The (110) face of VMnRuCo (F4̄3m, cubic) (film 4.1 angstroms in thickness) was studied in r2SCAN+rVV10 (remark: doubtful), where its DOS near EF (about ±0.2 eV) equals 0.835 states/eV per atom, its spin polarisation near the Fermi level equals -48.07 % and its maximum local spin moment equals 4.071 μB.

Substitutional selenium on the magnesium site in anti-bixbyite magnesium nitride (1/24 substitution) was studied in HSE06 hybrid DFT, where its substitution energy E_sub equals 4.7 eV.

Within r2SCAN+D3(BJ), Mo2ReS4Se2 (Cm) is found to have a DOS near EF (about ±0.2 eV) of 0.586 states/eV per atom.

Ga₃N₂P (P31m, trigonal) was studied in r2SCAN meta-GGA, where its mean atomic volume equals 14 Å^3/atom.

The (110) face of elpasolite-type Cs₂NaAlF₆ (film 9.1 angstroms in thickness) was studied in BEEF-vdW (remark: doubtful: it includes the strain energy of another functional's geometry), where its surface formation energy equals 0.4 J m-2.

Within rVV10, the (100) face of Ba₂Cu₂O₃ (C2/m, monoclinic) (film 6.5 angstroms in thickness) (remark: doubtful: it includes the strain energy of another functional's geometry) is found to have a surface formation energy of 0.7 J m-2.

Substitutional phosphorus on the sulfur site (next to 5 Pb and 1 Sn) in Pb₄SnS₅ (C2/m, monoclinic) (1/15 substitution) was studied in DFT (PBEsol) (remark: doubtful), where its substitution energy E_sub equals 1.2 eV.

A neutral iron vacancy defect in FeRh₂Pt (P4/mmm, tetragonal) (pure-element reservoirs, 32-atom supercell) was studied in r2SCAN meta-GGA, where its defect formation enthalpy ΔHf equals 2.3 eV.

Substitutional sulfur on the oxygen site in LuScO₂ (R3̄m, rhombohedral) (S doping level: 3.12%) was studied in DFT (PBEsol) (remark: doubtful), where its computed gap between the highest occupied and lowest unoccupied levels equals 0.000 eV.

Within r2SCAN meta-GGA, substitutional tin on the antimony site (site 2 of 2) in Y₆As₂Sb₃Bi (P1̄, triclinic) (1/12 substitution) is found to have a DOS near EF (about ±0.4 eV) of 0.168 states/eV per atom.

Within r2SCAN meta-GGA, the (100) surface of MgTe (P42/mnm) (11.6 Å film) is found to have a surface formation energy of 0.2 J m-2.

MoPd₉Ag₂ (P4/mmm, tetragonal) was studied in SCAN, where its DOS near EF (about ±0.4 eV) equals 0.925 states/eV per atom.

Ga5AlAs2Sb4 (Pm) was studied in DFT (PBEsol), where its polycrystalline shear modulus in the Voigt-Reuss-Hill approximation equals 32.26 GPa, its Young's modulus (Voigt–Reuss–Hill average) equals 81.23 GPa, its Poisson's ratio νH in the Hill approximation equals 0.259 and its hardness (Vickers, empirical estimate) equals 4.871 GPa.

A neutral aluminum antisite on the rhodium site in MgIrRhAl (F4̄3m, cubic) (pure-element reservoirs, 32-atom supercell) was studied in r2SCAN+D3(BJ) (remark: doubtful), where its defect formation enthalpy ΔHf equals 0.9 eV.

Cu₂FeGeSe₄ (Fmm2, orthorhombic) was studied in DFT (PBEsol), where its length of lattice vector a equals 7.814 angstrom, its lattice constant b equals 7.826 angstrom and its unit cell dimension c equals 10.97 angstrom.

Within DFT (PBEsol), a neutral lithium vacancy defect (site 6 of 6) in Li₆CuB₄O₁₀ (P1, triclinic) (42 atoms/cell) is found to have a net spin magnetisation per cell of 1 μB and a maximum local spin moment of 0.595 μB.

Within r2SCAN meta-GGA, substitutional antimony on the silicon site in half-Heusler LiAlSi (1/16 substitution) is found to have a length of lattice vector a of 5.946 angstrom, a mean distance between the dopant and its 8 nearest neighbours of 2.746 angstrom and a relative change in mean atomic volume of 1.417 %.

A neutral hydrogen interstitial defect in ordered Hf₀.₅Ti₀.₅Si₂ (Pmma, orthorhombic) (48 atoms/cell) was studied in optB88-vdW, where its DOS near EF (about ±0.4 eV) equals 0.301 states/eV per atom.

Ti₃Nb₂Ru₅ (P2/m, monoclinic) was studied in DFT (PBEsol), where its mean atomic volume equals 15 Å^3/atom.

Bi₅SbSe₃Te₆ (Cm, monoclinic) was studied in SCAN+rVV10, where its conduction-band effective mass equals 0.11 m0.

The (100) face of CaMgCu (P4/nmm, tetragonal) (film 16.9 angstroms in thickness) was studied in SG4, where its DOS near EF (about ±0.2 eV) equals 0.685 states/eV per atom.

Within HSE06 hybrid DFT, substitutional zinc on the aluminum site (next to 6 Al, 2 Fe and 4 La) in LaFeAl₄ (Pmma, orthorhombic) (1/16 substitution) is found to have a DOS near EF (about ±0.4 eV) of 0.414 states/eV per atom.

Cs₂CaZn₂Se₄ (C2/m, monoclinic) was studied in r2SCAN meta-GGA, where its mean atomic volume equals 30 Å^3/atom.

Within OFR2, the (001) face of VNiGe (Pnma, orthorhombic) (film 7.0 angstroms in thickness) (remark: doubtful: it includes the strain energy of another functional's geometry) is found to have a surface formation energy of 2.1 J m-2.